Au2 In2 S3 Se1 [C2, No. 5] by HSE06 => average of the 4 shortest interatomic distances from the Au site 2.726 Å